First-principles data

At the DFT-LDA level, GaAs (space group F-43m) (on the lattice of GaP) shows an average electron effective mass of 0.29 m0. Experiment gives unstrained GaAs (F-43m) an electron mass of 0.067 m_e (bulk).
At the DFT-LDA level, LiNbO3-type ZnGeO3 (space group R3c) (-1% biaxial strain in the (10-10) plane) shows an average electron effective mass of 0.24 m0.
At the GGA-PBEsol level, CsLiO (space group Cmcm) shows an average electron effective mass of 0.44 m0.
At the GGA-PBEsol level, GaInO$_{4}$Zn (space group R3m, no. 160) (ε_[0001] = -3%, uniaxial) shows an average electron effective mass of 0.19 m0. In the lab, unstrained GaInO4Zn (amorphous) shows an electron mass of 0.34 m_e.